crystal  symmetry  case  functional  remark  result
zinc-blende CdTe  -  N_i migration, +1 charge state, unpaired electrons: 2  RPA+ on HSE06's orbitals  this method missed its lab check  barrier to long-range migration in 3D 0.98 eV
zinc-blende BAs  -  In_i migration, +1 charge state  RPA+ on HSE06's orbitals  In r2SCAN another form that isn't compact lies up to 0.4 eV below the one that the barrier counts from; this method missed its lab check  E_m (at least along [1 0 0]) 2.40 eV
hexagonal BN  -  Cl_i migration, -1 charge state  DFT-HSE06  this method missed its lab check  E_m in the (0 0 1) plane 0.27 eV
4H-SiC  -  La_i migration, +3 charge state  RPA+ on r2SCAN's orbitals  this method missed its lab check  E_m in the (0 0 1) plane 2.63 eV
diamond-cubic C  -  diffusion of the O_C-V_C complex, -1 charge state, unpaired electrons: 3  DFT-HSE06  The lowest form's or the saddle's largest moves, in the smaller cell and then in HSE06, add up to over 0.8 Å, so HSE06's value is less sure; If the spin changes on the way, to 1 unpaired electrons, the barrier in r2SCAN could be as low as 4.81 eV; If the spin changes on the way, to 1 unpaired electrons, the barrier in HSE06 could be as low as 5.16 eV  E_mig for 3D diffusion 5.48 eV; max. E_TS over solute jumps 5.48 eV
zircon-type HfSiO4  -  La_i migration, +3 charge state  RPA+ on HSE06's orbitals  this method missed its lab check  E_mig for diffusion along [0 0 1] 2.05 eV
rutile TiO2  -  diffusion of the Hf_Ti-V_Ti complex, -4 charge state  RPA+ on r2SCAN's orbitals  this method missed its lab check  E_mig for diffusion along [0 0 1] 2.46 eV
wurtzite AlN  -  Be_i migration, +2 charge state  RPA+ on HSE06's orbitals  The lowest form's or the saddle's largest moves, in the smaller cell and then in HSE06, add up to over 0.8 Å, so HSE06's value is less sure; this method missed its lab check  E_m in the (0 0 1) plane 0.94 eV
zinc-blende GaP  -  diffusion of the In_Ga-V_Ga complex, -3 charge state  DFT-r2SCAN  The r2SCAN search in 216 sites also met a path whose top is at only about 2.1 eV  E_mig for 3D diffusion 2.31 eV; max. E_TS over solute jumps 1.64 eV
Al2O3  -  C migration by the interstitial mechanism, corundum, charge -2  DFT-r2SCAN  this method missed its lab check  barrier to long-range migration in 3D 2.14 eV
β-Ga2O3  -  F_i migration, +1 charge state  RPA+ on HSE06's orbitals  The lowest form's or the saddle's largest moves, in the smaller cell and then in HSE06, add up to over 0.8 Å, so HSE06's value is less sure; At the highest saddle the closed shell isn't the lowest electronic state; In earlier runs, with structures that HSE06 relaxed itself, its barrier was 1.94 eV, so r2SCAN's may not suit this or the later methods; this method missed its lab check  E_mig for diffusion along [0 1 0] 1.42 eV
zinc-blende GaN  F-43m  vacancy-mediated N self-diffusion, ion charge: -3, path: the easiest  HSE06 on a learned potential's paths  -  diffusion energy barrier 2.89 eV